1. bare monoclinic HfO2(-111), ligand transfer O* + Hacac → O-H* + acac*, which hands acac to a top Hf atom (originally bonded to 6 O), 1.31 nm² cell: RPBE//r2SCAN+rVV10 (remark: not checked against measurements) adsorption energy before reaction (negative if bound) -0.01 eV, reaction energy (from the separated reactants to the product) -0.59 eV, reaction energy (from the separated reactants to the product, in the surface's lowest form found) -0.90 eV
2. Si$_{0.5}$Ge$_{0.5}$(100)-2×1 capped with one F per dimer atom, etch step F2(g) → F (on a further Ge) + F (on its neighbour Si and the site's own Ge), with the surface's Si-Ge (the named bond) parted (the first reaction of F2 near the Ge-Si back bond of (*Si)2(*SiF)GeF), at a site where one Si atom starts bonded to Si at 2.35, Ge at 2.39, Ge at 2.40, Ge at 2.40 Å, 1.22 nm² cell: HSE06-D3(BJ)//r2SCAN+rVV10 (remark: not checked against measurements; one random arrangement of the alloy) adsorption energy before reaction (negative if bound) -0.04 eV, reaction energy (from the separated reactants to the product) -4.69 eV
3. OH-terminated α-cristobalite SiO$_{2}$(101), 4.9 single SiOH/nm², reaction O-SiMe2(NMe2)* + H → O-SiMe(NMe2)(CH2)* + H2 (hydrogen abstraction by a radical; following O-H* + SiMe2(NMe2)2 → O-SiMe2(NMe2)* + HNMe2; the grafted Si is bonded to one O of the surface), 1.63 nm² surface cell: RPBE//r2SCAN+rVV10 (remark: not checked against measurements) adsorption energy before reaction (negative if bound) 0.08 eV, reaction energy (from the separated reactants to the separated products) -0.13 eV, reaction energy (from the separated reactants to the adsorbed products, before desorption) -0.08 eV, desorption energy of the gaseous product -0.05 eV
4. otherwise chlorine-covered silicon (001)-(2×1) surface, reaction B2H6(g) → BH3* + BH3(g) (dissociative adsorption) at the two atoms of one dimer (bare Si and bare Si), 2.36 nm² surface cell: HSE06-D3(BJ)//r2SCAN+rVV10 with a ωB97M-V cluster correction (remark: not checked against measurements) adsorption energy before reaction (negative if bound) -0.50 eV, reaction energy (from the separated reactants to the separated products) -0.20 eV